We ran optB86b-vdW on a Pb atom occupying a Ga lattice site (next to 2 As and 2 Sb) in tetragonal Ga4AsSb3 [P-4m2] (1 in every 16 substituted) (remark: doubtful: it includes the strain energy of another functional's geometry) and found that its substitution energy E_sub is 1.09 eV.
When a Si atom occupying a Ge lattice site (next to 3 Ir) in hexagonal Mg4IrRhGe2 [P-6m2] (1 in every 8 substituted) is calculated with DFT (PBEsol), the substitution energy E_sub is -0.44 eV.
When a neutral vacant Te site in orthorhombic AuInTe2 [Pbcn] (32-atom supercell, elemental reference states) is calculated with rVV10, the ΔEf is 1.22 eV.
When Te substituting for P in B2NP [Pmc21] (1 in 16) is calculated with DFT (PBEsol) (remark: doubtful: the cell isn't fully relaxed), the theoretical widest band gap in the vicinity of the Fermi level is 0.676 eV and the theoretical ε(lowest unoccupied) − ε(highest occupied) is 0.000 eV.